First-principles data

Task: estimate the MACE-MPA-0 (machine-learned potential) result for the (100) surface of Mg2HfO4 [C2/m] (15.8 Å film).
Answer: surface energy σ 0.71 J/m²

Q: What does HSE06 give for Bi_S in stannite SnCdAg2S4 (1-in-16 replacement) (remark: doubtful: it includes the strain energy of another functional's geometry)?
A: The substitutional energy is 2.06 eV.

Q: What does PBEsol give for Sc2FeS4 [I41/amd]?
A: The density of electronic states g(E) within roughly 0.4 eV on either side of the Fermi level is 0.516 states/eV per atom, the electron spin polarization in an energy window around EF is -94.95 % and the maximum site-projected spin moment is 3.167 μ_B.

Q: What does TPSS give for a 2D sheet of GeSe [R-3m, No. 166] (1-layer) (remark: doubtful: it includes the strain energy of another functional's geometry)?
A: The E_f is -0.22 eV/atom.

Task: estimate the r2SCAN result for V_Zr^0 (6-fold site) in TaZr5Ge4 [P4/m, No. 83] (supercell size: 30 atoms).
Answer: average outward movement of the atoms coordinating the defect site -0.058 angstrom and maximum host-atom displacement 0.138 angstrom

Q: What does HSE06 give for Bi_Se (site 3 of 7) in Zn2Cd5Se7 [R3m, No. 160] (1-in-21 replacement)?
A: The lattice constant a is 7.415 angstrom, the unit-cell parameter b is 4.283 angstrom, the c-axis lattice parameter is 24.48 angstrom, the avg. dopant–NN distance (4 neighbors) is 2.778 angstrom and the relative change in mean atomic volume is 1.422 %.

Task: estimate the PBEsol result for Ga3RhSc4 [P4/mmm, No. 123].
Answer: density of electronic states g(E) within roughly 0.2 eV on either side of the Fermi level 0.505 states/eV per atom, G_VRH 39.39 GPa, Hill Young's modulus EH 104.1 GPa, elastic stiffness coefficient c11 121.4 GPa, elastic stiffness coefficient c12 91.62 GPa and elastic stiffness coefficient c13 83.39 GPa

Q: What does r2SCAN+rVV10 give for the (11-20) surface of AlB2-type CrB2 [P6/mmm] (5.9 Å film) (remark: doubtful: it includes the strain energy of another functional's geometry)?
A: The surface energy σ is 3.16 J/m².

Q: What does HSE06 give for an In2RuMg(010) slab [Cmcm, No. 63] (film thickness 10.5 Å)?
A: The computed energy band gap is 0.00 eV.

Task: estimate the SG4 result for Ga_Al in Al2Sc6CO [Fm-3m, No. 225] (1-in-8 replacement).
Answer: density of electronic states g(E) within roughly 0.4 eV on either side of the Fermi level 0.454 states/eV per atom

Q: What does HSE06 give for the (10-10) surface of ThPtIn [P-62m] (13.0 Å film) (remark: doubtful: it includes the strain energy of another functional's geometry)?
A: The surface energy σ is 1.53 J/m².

Task: estimate the r2SCAN result for In_Ge (next to 3 Ge, 5 Mo and 2 Si) in Mo3Ge4Si2 [C2/m, No. 12] (1-in-12 replacement).
Answer: density of electronic states g(E) within roughly 0.4 eV on either side of the Fermi level 0.237 states/eV per atom

Task: estimate the r2SCAN result for AlLiNiSc [Imm2, No. 44].
Answer: bulk modulus B0 94 GPa

Task: estimate the TM result for PtPdMg4H8 [Cmmm, No. 65] (remark: doubtful: it includes the strain energy of another functional's geometry).
Answer: E_f -0.26 eV/atom

Task: estimate the r2SCAN+SOC result for H_i^0 in CeC3O6H3 [R3m, No. 160] (supercell size: 26 atoms).
Answer: density of electronic states g(E) within roughly 0.4 eV on either side of the Fermi level 0.146 states/eV per atom, total spin magnetic moment of the cell 0.961 μ_B, maximum site-projected spin moment 0.544 μ_B and max. abs. orbital moment on a single atom 0.170 μ_B

Task: estimate the LDA result for S_Se^0 (site 2 of 5) in Mo4S2Se5Te [P3m1, No. 156] (36-atom cell, μi = μi(pure element)) (remark: doubtful: it includes the strain energy of another functional's geometry).
Answer: defect formation enthalpy ΔHf -0.65 eV

Task: estimate the optB88-vdW result for PtSnSe4 [C2/m, No. 12] (remark: doubtful: the gap is so narrow that the bands may be crossed or inverted).
Answer: computed smallest direct gap 0.552 eV

Q: What does PBEsol give for Ba_Sr in Hg3Sr [P63/mmc, No. 194] (Ba doping level: 16.7%)?
A: The density of electronic states g(E) within roughly 0.4 eV on either side of the Fermi level is 0.530 states/eV per atom.

Task: estimate the r2SCAN+rVV10 result for Ca substituting for Mg (13-fold site) in Mg5Pd2Cu [Pbam] (1 in 20).
Answer: density of electronic states g(E) within roughly 0.4 eV on either side of the Fermi level 0.326 states/eV per atom

Q: What does HSE06 give for Co_C^0 in CuCoLa2C [P4/mmm, No. 123] (supercell size: 30 atoms)?
A: The density of electronic states g(E) within roughly 0.4 eV on either side of the Fermi level is 0.448 states/eV per atom.

Q: What does r2SCAN give for Pb_Ga (next to 1 As and 3 P) in Ga6P2As3Sb [Pm, No. 6] (1-in-12 replacement)?
A: The lattice constant a is 7.019 angstrom, the unit-cell parameter b is 4.072 angstrom, the c-axis lattice parameter is 9.966 angstrom, the avg. dopant–NN distance (4 neighbors) is 2.707 angstrom and the relative change in mean atomic volume is 4.110 %.

Q: What does r2SCAN give for Pt2ScY [P4/mmm, No. 123]?
A: The computed energy band gap is 0.00 eV.

Task: estimate the vdW-DF3-opt2 result for a (11-20) film of Hf3TiP4 (about 7 Å thick).
Answer: density of electronic states g(E) within roughly 0.2 eV on either side of the Fermi level 0.612 states/eV per atom

Q: What does vdW-DF-cx give for a TlAuS2(100) slab [P4/mbm, No. 127] (film thickness 14.8 Å) (remark: doubtful: it includes the strain energy of another functional's geometry)?
A: The surface energy σ is 0.29 J/m².

Task: estimate the LDA result for a Pd2TeSe6(0001) slab [P-31m, No. 162] (film thickness 19.4 Å) (remark: doubtful: it includes the strain energy of another functional's geometry).
Answer: surface energy σ 0.39 J/m²

Task: estimate the PBEsol result for In4PAs3 [Pmn21, No. 31] (remark: without LO-TO splitting).
Answer: highest phonon wavenumber at q = 0 (without LO–TO splitting) 315 cm⁻¹

Q: What does PBEsol give for N_O in Zn2CdMgO4 [I-4, No. 82] (1-in-16 replacement)?
A: The substitutional energy is 4.78 eV.

Task: estimate the rVV10 result for MoW2NbTe8 [P3m1, No. 156].
Answer: density of electronic states g(E) within roughly 0.4 eV on either side of the Fermi level 0.343 states/eV per atom

Q: What does r2SCAN+rVV10 give for V_Ta^0 in Ta3Mg5N8 [R-3m, No. 166] (supercell size: 32 atoms)?
A: The density of electronic states g(E) within roughly 0.4 eV on either side of the Fermi level is 0.284 states/eV per atom.

Q: What does r2SCAN give for Au substituting for Ag (next to 3 Ga and 6 Sc) in ScAgGa [P31m] (1 in 9)?
A: The substitutional energy is -1.23 eV.

Q: What does HSE06 give for GaMnCuSeS2 [P1, No. 1] (remark: not the ground state)?
A: The magnetic moment is 0.83 μ_B/atom.

Task: estimate the HSE06+D3(BJ) result for V_Hf^0 (site 4 of 4) in Hf4S5Te3 [Pm, No. 6] (supercell size: 24 atoms).
Answer: computed largest spacing between adjacent energy levels near the Fermi level 0.681 eV and computed gap between the highest occupied and lowest unoccupied levels 0.681 eV